{"compound": "Fe adatom on free-standing 1L 1H-MoSe2 with a V_Mo + 3V_Se defect complex of adjacent sites, cut from the upper face", "system": "where it lands from above, in a periodic sheet of 77 atoms", "method": "r2SCAN+rVV10", "highest occupied molecular orbital (HOMO) energy with respect to the vacuum on the atom's side of the sheet [eV]": -5.20, "E_LUMO − E_vac (atom side) [eV]": -4.65}
{"compound": "free-standing defect-free H-phase WSe2 monolayer with one In adatom, at 4% biaxial tensile strain", "system": "where it lands, in a periodic sheet of 81 atoms", "method": "r2SCAN+rVV10", "remark": "the spin state depends on the k-mesh", "highest occupied molecular orbital (HOMO) energy with respect to the vacuum on the atom's side of the sheet [eV]": -4.04, "E_LUMO − E_vac (atom side) [eV]": -3.94}
{"compound": "Sr adatom on free-standing 1H-WS2 monolayer with a WS_6 vacancy, one W removed with all six nearest S", "system": "where it lands, in a periodic sheet of 74 atoms", "method": "HSE06+rVV10 on r2SCAN+rVV10 geometries", "highest occupied molecular orbital (HOMO) energy with respect to the vacuum on the atom's side of the sheet [eV]": -5.47, "E_LUMO − E_vac (atom side) [eV]": -4.75}
{"compound": "one Sc atom on a free-standing octahedral (1T) HfS2 monolayer missing one S atom from the upper face and a nearest S atom from the lower face", "system": "where it lands, in a periodic sheet of 46 atoms", "method": "HSE06+rVV10 on r2SCAN+rVV10 geometries", "highest occupied molecular orbital (HOMO) energy with respect to the vacuum on the atom's side of the sheet [eV]": -4.44, "E_LUMO − E_vac (atom side) [eV]": -4.01}
{"compound": "individual Ca atom on a free-standing 1H-WSe2 monolayer in which O occupies one Se site of the upper Se plane", "system": "where it lands from above, in a periodic sheet of 81 atoms", "method": "r2SCAN+rVV10", "remark": "the spin state depends on the k-mesh", "highest occupied molecular orbital (HOMO) energy with respect to the vacuum on the atom's side of the sheet [eV]": -3.50, "E_LUMO − E_vac (atom side) [eV]": -3.40}
{"compound": "one Cd atom on a free-standing octahedral (1T) SnS2 monolayer missing one S atom from the upper face and a nearest S atom from the lower face", "system": "where it lands, in a periodic sheet of 46 atoms", "method": "r2SCAN+rVV10", "highest occupied molecular orbital (HOMO) energy with respect to the vacuum on the atom's side of the sheet [eV]": -5.78, "E_LUMO − E_vac (atom side) [eV]": -4.84}
{"compound": "individual Bi atom on a free-standing 1H-WS2 monolayer in which O occupies one S site of the upper S plane", "system": "where it lands from above, in a periodic sheet of 81 atoms", "method": "HSE06+rVV10 on r2SCAN+rVV10 geometries", "highest occupied molecular orbital (HOMO) energy with respect to the vacuum on the atom's side of the sheet [eV]": -5.47, "E_LUMO − E_vac (atom side) [eV]": -3.88}
{"compound": "isolated Sc atom on substrate-free 1H-WSe2 single layer with two side-by-side through-thickness Se divacancies", "system": "where it lands, in a periodic sheet of 77 atoms", "method": "HSE06+rVV10 on r2SCAN+rVV10 geometries", "highest occupied molecular orbital (HOMO) energy with respect to the vacuum on the atom's side of the sheet [eV]": -4.87, "E_LUMO − E_vac (atom side) [eV]": -3.93}
{"compound": "single Ta atom on free-standing 1L 1H-MoS2 with one S vacancy in the upper face at ε = +2% (biaxial tension)", "system": "where it lands from above, in a periodic sheet of 80 atoms", "method": "HSE06+rVV10 on r2SCAN+rVV10 geometries", "highest occupied molecular orbital (HOMO) energy with respect to the vacuum on the atom's side of the sheet [eV]": -5.08, "E_LUMO − E_vac (atom side) [eV]": -4.44}
{"compound": "isolated Cr atom on free-standing monolayer 1H-MoS2 stretched biaxially by 2%, with two closest-spaced S vacancies on opposite faces", "system": "where it lands, in a periodic sheet of 79 atoms", "method": "HSE06+rVV10 on r2SCAN+rVV10 geometries", "highest occupied molecular orbital (HOMO) energy with respect to the vacuum on the atom's side of the sheet [eV]": -5.80, "E_LUMO − E_vac (atom side) [eV]": -4.60}
{"compound": "one Y atom on a free-standing octahedral (1T) PtS2 monolayer missing one S atom from the upper face and a nearest S atom from the lower face", "system": "where it lands, in a periodic sheet of 46 atoms", "method": "HSE06+rVV10 on r2SCAN+rVV10 geometries", "highest occupied molecular orbital (HOMO) energy with respect to the vacuum on the atom's side of the sheet [eV]": -5.61, "E_LUMO − E_vac (atom side) [eV]": -4.65}
{"compound": "one Li atom on free-standing monolayer h-BN with a single B vacancy, at 4% biaxial tension", "system": "where it lands, in a periodic sheet of 71 atoms", "method": "r2SCAN+rVV10", "highest occupied molecular orbital (HOMO) energy with respect to the vacuum on the atom's side of the sheet [eV]": -5.81, "E_LUMO − E_vac (atom side) [eV]": -4.68}